First-principles data

amorphous HfO2 with 6.7 OH per nm², surface Hf atom (bonded to 6 O, and to O of the adsorbate; 3.2 Å below the adsorbate-free surface's top heavy atom; one of 3 alike) beside intact adsorbed Hf(OMe)4, coverage 0.84 per nm² by HSE06 ΔSCF on r2SCAN+rVV10 geometries (remark: its lab check passed, but had no case like this; one small patch, and a learned potential made the glass; less sure for a transition metal in a compound) → core-level Hf 4f7/2 binding-energy shift (relative to the substrate's own line) 0.25 eV
amorphous SiO2 with 4.1 OH per nm², reaction O-H* + (O)2Hf(C5H5)(NMe2)* → (O)3Hf(C5H5)* + HNMe2 (later ligand exchange; following O-H* + HfCp(NMe2)3 → O-Hf(C5H5)(NMe2)2* + HNMe2 and then O-H* + O-Hf(C5H5)(NMe2)2* → (O)2Hf(C5H5)(NMe2)* + HNMe2; the grafted Hf is bonded to two O of the surface), 1.45 nm² cell by r2SCAN+rVV10 (remark: may be largely strain; one patch of a glass that a learned potential made) → zero-point correction to the reaction energy (to the separated products) -0.01 eV
substitutional F at the O site in low-density amorphous InGaZnO4 (ρ = 5.53 g/cm³), at an O site originally bonded to Ga at 1.90 Å, Zn at 2.02 Å, In at 2.11 Å, Zn at 2.12 Å by HSE06 (relaxed in HSE06) (remark: a learned potential made the glass; not checked against measurements; one site in one model; the ion has left its site, so it's more like an interstitial near a neutral vacancy; includes a lasting rearrangement of the glass) → transition level below conduction band (+1/-1) -0.32 eV
homogeneous gas reaction in which SiH2I2 and Al(CH3)3 swap ligands to yield SiHI2CH3 and AlH(CH3)2 by CCSD(T)//ωB97X-D3(BJ) (remark: not checked against measurements) → reaction enthalpy at 298 K -12.7 kJ/mol
amorphous multicomponent oxide with In, Ga and Zn cations in a mole ratio of 1:3:2, Ga atom (neighbours O at 1.81, 1.82, 1.87 and 1.91 Å; nearest metal Zn at 3.08 Å; 2.39 Å from the defect) at interstitial H (charge +1; as a hydroxyl; nearest metals Ga at 2.4 Å, Zn at 2.5 Å, Ga at 2.9 Å, In at 3.0 Å and In at 3.0 Å) by LAK on r2SCAN geometries (remark: such values missed their lab check; a learned potential made the glass) → quadrupole coupling C_Q of ⁷¹Ga 16.0 MHz, field-gradient asymmetry η 0.83
(110)-oriented silicon terminated with one hydrogen per topmost surface atom, reaction Si-H* + BCl3 → Si-Cl* + BHCl2, 1.25 nm² cell by rev-vdW-DF2//r2SCAN+rVV10 (remark: r2SCAN+rVV10 missed its lab check on barriers) → activation barrier (from the adsorbed state) 0.92 eV, transition-state energy (relative to the separated reactants) 0.64 eV
the gas-phase reaction TaCl4(OEt) → TaCl4(OH) + C2H4 by transition-state theory on ωB97M-V//PBE0-D3(BJ) (remark: not checked against measurements) → log10 of the high-pressure rate constant in s⁻¹ (200 °C) -8.4, log10 of the high-pressure rate constant in s⁻¹ (300 °C) -4.5, log10 of the high-pressure rate constant in s⁻¹ (400 °C) -1.7
Ru(0001), with a quarter layer of O in hcp hollows (2×2), O atom (bonded to N) of intact adsorbed N2O, coverage 0.99 per nm² by r2SCAN ΔSCF on r2SCAN+rVV10 geometries (remark: not checked against measurements; at best metastable, as a reacted form is lower) → core-level O 1s binding-energy shift (relative to O bonded to N in gaseous N2O, after adding the adsorbate-free surface's work function) -3.14 eV, initial-state part of the O 1s shift (relative to O bonded to N in gaseous N2O, after adding the adsorbate-free surface's work function) 0.72 eV, final-state (screening) part of the O 1s shift (relative to O bonded to N in gaseous N2O, after adding the adsorbate-free surface's work function) -3.86 eV
surface reaction SiHF3_ads → SiHF2_ads + F_ads on single-crystal Mo(321) by optB88-vdW//rev-vdW-DF2 (remark: not checked against measurements) → reaction energy (each species adsorbed separately) -2.04 eV
Zn in fcc Cu (at the Σ5 (001) twist GB), 1.56 solute atoms per nm² by PBEsol (remark: the same calculation in r2SCAN missed its lab check) → segregation energy from its most stable site in bulk Cu (negative if bound) (most stable site) -0.13 eV
HfO2 (polar orthorhombic, No. 29) doped with La and Ta on 12.5% and 12.5% of the cation sites respectively, stress-free, one quasi-random Hf24La4Ta4O64 cell, uniform polarization reversal with oxygen crossing the cation planes, through Pbcm by PBEsol (remark: not checked against measurements; the polar phase is strongly distorted) → switching barrier 138.3 meV per formula unit, energy of the reversed state relative to the start, with the dopants left in place 0.7 meV per formula unit, spontaneous polarization (half the charge switched along c) 77.5 μC/cm²
O vacancy in the interfacial region of orthorhombic Hf0.5Zr0.5O2(100) on amorphous SiO2, 5.0 Å into the amorphous SiO2 from interface 1, total charge 0, reaction: Si-Si + a free H atom → Si• + H-Si, or a bridge of H by r2SCAN+rVV10 (remark: one path at one site in one model; may include a change elsewhere in the stack; not checked against measurements) → reverse barrier 1.53 eV